crystal, symmetry, method, magnetic moment per atom [μB/atom]
AlPO4 (aluminium phosphate), P21, DFT-HSE06, 0.00